Calculated properties

Task: estimate the r2SCAN+rVV10 result for chalcopyrite GaCuTe2 (at 300 kelvin).
Answer: median phonon mean free path for heat conduction 200 nm, median phonon group velocity (heat-carrying modes) 2.1 km s⁻¹ and τ_median of heat-conducting phonons 99 ps

Task: estimate the r2SCAN result for the barium lanthanum iridium oxide Ba3LaIrO6 [R-3c, no. 167] (at 600 kelvin).
Answer: median phonon mean free path for heat conduction 12 nm, median phonon group velocity (heat-carrying modes) 2.3 km s⁻¹ and τ_median of heat-conducting phonons 4.9 ps

Task: estimate the r2SCAN result for the calcium niobium tungsten nitride Ca2NbWN5 [Cmc2_1, no. 36] (at 300 kelvin).
Answer: median phonon mean free path for heat conduction 17 nm, median phonon group velocity (heat-carrying modes) 2.6 km s⁻¹ and τ_median of heat-conducting phonons 6.6 ps

Task: estimate the r2SCAN+rVV10 result for SnCdCuAgSe4 [I-4, no. 82] (at 300 kelvin).
Answer: median phonon mean free path for heat conduction 37 nm, median phonon group velocity (heat-carrying modes) 1.7 km s⁻¹ and τ_median of heat-conducting phonons 22 ps

Task: estimate the r2SCAN+rVV10 result for ordered Sr0.625Ca0.375Te [R-3m, no. 166] (at 300 kelvin).
Answer: median phonon mean free path for heat conduction 34 nm, median phonon group velocity (heat-carrying modes) 1.8 km s⁻¹ and τ_median of heat-conducting phonons 18 ps

Q: What does r2SCAN+rVV10 give for AlAgGeTe4 [I-4, no. 82] (at 300 kelvin)?
A: The median phonon mean free path for heat conduction is 66 nm, the median phonon group velocity (heat-carrying modes) is 1.6 km s⁻¹ and the τ_median of heat-conducting phonons is 36 ps.

Task: estimate the r2SCAN+U result for PbMnO4B [Pnma, no. 62] (at 300 kelvin).
Answer: median phonon mean free path for heat conduction 20 nm, median phonon group velocity (heat-carrying modes) 1.8 km s⁻¹ and τ_median of heat-conducting phonons 11 ps

Task: estimate the r2SCAN result for hcp Hf [P6_3/mmc, no. 194] (at 600 kelvin).
Answer: median phonon mean free path for heat conduction 14 nm, median phonon group velocity (heat-carrying modes) 1.7 km s⁻¹ and τ_median of heat-conducting phonons 7.5 ps

Q: What does r2SCAN give for M'-type TaDyO4 (at 600 kelvin)?
A: The median phonon mean free path for heat conduction is 12 nm, the median phonon group velocity (heat-carrying modes) is 2.7 km s⁻¹ and the τ_median of heat-conducting phonons is 4.0 ps.

Task: estimate the r2SCAN+U result for the copper cobalt palladium oxide CuCoPdO4 [Imma, no. 74] (at 300 kelvin).
Answer: median phonon mean free path for heat conduction 95 nm, median phonon group velocity (heat-carrying modes) 3.2 km s⁻¹ and τ_median of heat-conducting phonons 26 ps

Q: What does r2SCAN give for Ca3BN3 [P6_3/m, no. 176] (at 600 kelvin)?
A: The median phonon mean free path for heat conduction is 12 nm, the median phonon group velocity (heat-carrying modes) is 3.6 km s⁻¹ and the τ_median of heat-conducting phonons is 3.2 ps.

Task: estimate the r2SCAN+rVV10 result for the strontium aluminum phosphide Sr3AlP3 [Pnma, no. 62] (at 600 kelvin).
Answer: median phonon mean free path for heat conduction 12 nm, median phonon group velocity (heat-carrying modes) 2.3 km s⁻¹ and τ_median of heat-conducting phonons 5.3 ps

Task: estimate the r2SCAN result for the yttrium niobium oxide Y3NbO7 [C222_1, no. 20] (at 300 kelvin).
Answer: median phonon mean free path for heat conduction 12 nm, median phonon group velocity (heat-carrying modes) 3.0 km s⁻¹ and τ_median of heat-conducting phonons 3.3 ps

Q: What does r2SCAN+rVV10 give for the rubidium manganese selenide Rb2Mn3Se4 [Ibam, no. 72] (at 300 kelvin)?
A: The median phonon mean free path for heat conduction is 14 nm, the median phonon group velocity (heat-carrying modes) is 1.6 km s⁻¹ and the τ_median of heat-conducting phonons is 9.1 ps.

Task: estimate the r2SCAN result for the zinc beryllium sulfide Zn4BeS5 [I-4m2, no. 119] (at 300 kelvin).
Answer: median phonon mean free path for heat conduction 230 nm, median phonon group velocity (heat-carrying modes) 3.0 km s⁻¹ and τ_median of heat-conducting phonons 66 ps

Task: estimate the r2SCAN result for La4MnOSe6 [P63mc] (at 300 K).
Answer: median phonon mean free path for heat conduction 6.4 nm, median phonon group velocity (heat-carrying modes) 1.5 km s⁻¹ and τ_median of heat-conducting phonons 4.0 ps

Q: What does r2SCAN give for Ca3AlN3 [Cmce] (at 600 K)?
A: The median phonon mean free path for heat conduction is 11 nm, the median phonon group velocity (heat-carrying modes) is 3.7 km s⁻¹ and the τ_median of heat-conducting phonons is 2.5 ps.

Q: What does r2SCAN+U give for the aluminum molybdenum oxide AlMoO3 [P2_1/m, no. 11] (at 300 kelvin)?
A: The median phonon mean free path for heat conduction is 110 nm, the median phonon group velocity (heat-carrying modes) is 3.6 km s⁻¹ and the τ_median of heat-conducting phonons is 30 ps.

Task: estimate the r2SCAN+U result for SrCaCoP2O8 [P-1, no. 2] (at 600 kelvin).
Answer: median phonon mean free path for heat conduction 7.7 nm, median phonon group velocity (heat-carrying modes) 2.8 km s⁻¹ and τ_median of heat-conducting phonons 2.3 ps

Q: What does r2SCAN+U+rVV10 give for MoSeCl3 [C2/c, no. 15] (at 300 kelvin)?
A: The median phonon mean free path for heat conduction is 20 nm, the median phonon group velocity (heat-carrying modes) is 1.8 km s⁻¹ and the τ_median of heat-conducting phonons is 11 ps.

Task: estimate the r2SCAN+rVV10 result for PtGeS4 [C2/m, no. 12] (at 600 kelvin).
Answer: median phonon mean free path for heat conduction 42 nm, median phonon group velocity (heat-carrying modes) 3.2 km s⁻¹ and τ_median of heat-conducting phonons 11 ps

Q: What does r2SCAN+U give for the barium manganese oxide Ba4Mn3O10 [Cmce, no. 64] (at 300 kelvin)?
A: The median phonon mean free path for heat conduction is 26 nm, the median phonon group velocity (heat-carrying modes) is 2.6 km s⁻¹ and the τ_median of heat-conducting phonons is 8.8 ps.

Q: What does r2SCAN+rVV10 give for CaCd2Sb2 [P-3m1] (at 300 K)?
A: The median phonon mean free path for heat conduction is 38 nm, the median phonon group velocity (heat-carrying modes) is 1.7 km s⁻¹ and the τ_median of heat-conducting phonons is 19 ps.

Task: estimate the r2SCAN+U result for Ni3PtO8B2 [C2/m, no. 12] (at 300 kelvin).
Answer: median phonon mean free path for heat conduction 84 nm, median phonon group velocity (heat-carrying modes) 3.3 km s⁻¹ and τ_median of heat-conducting phonons 23 ps